Q: What does BEEF-vdW give for Sc4Cu3 (R-3m)?
A: The density of states within about 0.2 eV of the Fermi level is 1.036 states/eV per atom.

Q: What does revM06 give for HgMgTe2 (R3m, #160) (keeping the MgCdTe2 lattice)?
A: The calculated smallest direct gap is 2.525 eV.

Q: What does PBEsol give for PdLiKCl6 (P312, #149) ((11-20)-plane biaxial strain: -2.4%)?
A: The lowest optical phonon at the zone centre (negative if imaginary) is 35.44 cm⁻¹, the mean electronic relative permittivity is 3.675 and the long-wavelength refractive index (mean over directions) is 1.917.

Q: What does r2SCAN give for CdSr2Se2F2 (P-4m2, #115) (remark: without LO-TO splitting)?
A: The highest zone-center phonon frequency is 306 cm⁻¹.